Calculated properties

We ran r²SCAN ΔSCF on r²SCAN+rVV10 geometries on a C atom (in a molecule with no bond to the surface; bonded to H, 2 C and Zr; one of 5 alike) of intact adsorbed ZrCp(NMe2)3 on CH3-terminated amorphous SiO2 (4.1 Si-CH3 nm⁻²) (adsorption density 0.69 nm⁻²) (remark: not checked against measurements; one small patch, and a learned potential made the glass) and found that its core-level C 1s binding-energy shift (relative to C bonded to H, 2 C and Zr in gaseous ZrCp(NMe2)3) is -0.84 eV, its initial-state part of the C 1s shift (relative to C bonded to H, 2 C and Zr in gaseous ZrCp(NMe2)3) is -0.22 eV and its final-state (screening) part of the C 1s shift (relative to C bonded to H, 2 C and Zr in gaseous ZrCp(NMe2)3) is -0.62 eV. We ran r²SCAN ΔSCF on r²SCAN+rVV10 geometries on a C atom (bonded to 3 H and C; 2.2 Å above the adsorbate-free surface's top heavy atom; one of 2 alike) of intact adsorbed GaEt3 on clean m-HfO2(-111) (adsorption density 0.76 nm⁻²) (remark: not checked against measurements) and found that its C 1s binding energy shift relative to C bonded to 3 H and C in gas-phase GaEt3 is -1.04 eV, its initial-state part of the C 1s shift (relative to C bonded to 3 H and C in gaseous GaEt3) is 0.14 eV and its final-state (screening) part of the C 1s shift (relative to C bonded to 3 H and C in gaseous GaEt3) is -1.18 eV. When a C atom (in C8H10O2Ru; bonded to 3 H and C; one of 2 alike) of reacted tricarbonyl(2,3-dimethylbutadiene)ruthenium (split into C8H10O2Ru (on Mo) and CO (on Mo)) on uncovered (110) face of molybdenum (adsorption density 0.89 nm⁻²) is calculated with RPBE ΔSCF on r²SCAN+rVV10 geometries (remark: not checked against measurements; other products may be lower; the hole is probably overscreened in this small cell; a charge-transfer final state, so the main line may lie higher), the core-level C 1s binding-energy shift (relative to C bonded to 3 H and C in gaseous Ru(dmbd)(CO)3, after adding the adsorbate-free surface's work function) is -1.31 eV. We ran HSE06 ΔSCF on r²SCAN+rVV10 geometries on a C atom (in CH3; bonded to 3 H, and to Si of the surface) of reacted ZnMe2 (split into CH3Zn (on Si) and CH3 (on Si)) on clean Si(100)-p(2×2) with buckled dimers (adsorption density 0.85 nm⁻²) (remark: not checked against measurements; other products may be lower) and found that its core-level C 1s binding-energy shift (relative to C bonded to 3 H and Zn in gaseous ZnMe2) is -0.37 eV. We ran PBEsol ΔSCF on r²SCAN+rVV10 geometries on a C atom (bonded to 3 H, and to 3 Ru of the surface) of intact adsorbed CH3 on uncovered (0001) face of ruthenium (adsorption density 0.99 nm⁻²) (remark: not checked against measurements) and found that its XPS chemical shift of C 1s vs. C bonded to 4 H in CH4(g) (adsorbate-free surface work function added) is -1.44 eV. When a C atom (bonded to H and 2 C, and to Ir of the surface; C-C 1.42 to 1.51 Å, C-surface Ir 2.17 Å; one of 3 alike) of intact adsorbed benzene on Ir(111), with a quarter layer of O in fcc hollows (2×2) (coverage 0.98 per nm²) is calculated with RPBE ΔSCF on r²SCAN+rVV10 geometries (remark: not checked against measurements; a bond of the surface opens), the core-level C 1s binding-energy shift (relative to C bonded to H and 2 C in gaseous C6H6, after adding the adsorbate-free surface's work function) is -0.85 eV.